Simulation summary

| Compound | Space group | Case | Functional | Remark | Result |
|---|---|---|---|---|---|
| TiTaMo2 | P4mm | - | PBEsol | - | lowest optical phonon at the zone centre (negative if imaginary) 121.5 cm⁻¹ |
| 6H-barium ruthenate | - | substitutional S impurity at the O site (S_{O}) (site 2 of 2), sublattice concentration 1/18 | r2SCAN | - | substitution energy 3.11 eV |
| TiMo2NbS8 | Imm2 | neutral O interstitial, 24-atom cell, from the pure elements | rVV10 | - | formation energy -0.81 eV |
| orthorhombic BaYAgS2Se | Cmcm | neutral interstitial Ba (Ba_{i}), 36-atom supercell | HSE06 | - | calculated widest gap near the Fermi level 2.088 eV; calculated gap between filled and empty levels 0.000 eV |
| tetragonal B2NP (100) | P-4m2 | d_slab = 4.3 Å | PET-OMat-S (machine-learned potential) | - | surface energy 1.62 J/m² |
| Fe5CoPt4 | Pmmm | (110) surface, 4.3 Å film | PBEsol | - | surface energy 2.09 J/m² |
| Cd3HgTe4 | P3m1 | (11-20) surface, 4.6 Å film | LDA | - | ionization energy 5.70 eV |
| orthorhombic Nb4Al3 | Cmmm | substitutional Zn impurity at the Al site (Zn_{Al}), sublattice concentration 1/12 | r²SCAN+SOC | - | substitution energy 0.23 eV |
| monoclinic Na3Tl2Br5 (100) | C2/m | d_slab = 12.6 Å | rev-vdW-DF2 | doubtful: it includes the strain energy of another functional's geometry | surface energy 0.31 J/m² |
| Ca2Pd4InSb3 | P-4m2 | neutral Sb vacancy (4-fold site), 30-atom cell, from the pure elements | PET-OMAD-S (machine-learned potential) | - | formation energy 2.17 eV |
| monoclinic TaNb3Al12 | P2/m | - | r2SCAN | - | lattice constant a 5.066 Å; lattice constant b 5.422 Å; lattice constant c 9.191 Å |
| monoclinic Hf3Zr2Se10 | C2/m | 2D sheet, 1-layer-thick film | vdW-DF3-opt1 | - | electron affinity 5.23 eV |
| CaMg2PAs | P3m1 | - | r2SCAN | - | volume 22.4 Å³ per atom |
| SnPtS3Se | Cm | neutral Sn-on-Pt antisite, 36-atom cell, from the pure elements | N12 | doubtful: it includes the strain energy of another functional's geometry | formation energy -0.28 eV |
| tetragonal Ir3Ge (101) | I4/mcm | d_slab = 6.6 Å | r²SCAN+SOC | doubtful: it includes the strain energy of another functional's geometry | surface energy 2.01 J/m² |
| monoclinic AuSb2S2 | P21/m | 2D sheet, 2L | LDA | doubtful | work function 5.21 eV |
| monoclinic BaSF (100) | C2/m | d_slab = 11.7 Å | vdW-DF3-opt1 | doubtful: it includes the strain energy of another functional's geometry | surface energy 0.80 J/m² |
| Pd3In | Pm-3m | (311) surface, 4.8 Å film | HSE06 | - | calculated band gap 0.00 eV |
| monoclinic lanthanum disilicate (110) | C2/m | d_slab = 11.4 Å | PBEsol | - | ionization energy 5.49 eV |
| Ba2OsHO6 | Cm | La substituting for Ba, 1 in 10 | r2SCAN | not the ground state | lattice constant a 7.959 Å; lattice constant b 9.020 Å; lattice constant c 5.448 Å; mean distance from the doped site to its 10 nearest neighbours 2.689 Å; change in volume per atom -1.214 % |
| RbTaP2O8 | C2/m | N substituting for O (site 2 of 3), 1 in 24 | DD-r²SCANH | - | calculated widest gap near the Fermi level 5.056 eV; calculated gap between filled and empty levels 5.056 eV; net spin moment of the cell 1 μB; largest spin moment on one atom 0.564 μB |
| Ba2NiZn | R3m | (11-20) surface, 8.7 Å film | HSE06 | - | work function 2.45 eV |
| monoclinic Ga3Al5N7As | Cm | - | AM05 | - | density of states within about 0.4 eV of the Fermi level 0.032 states/eV per atom |
| orthorhombic YLuS3 | Cmcm | - | r2SCAN | - | electron effective mass 0.56 electron masses |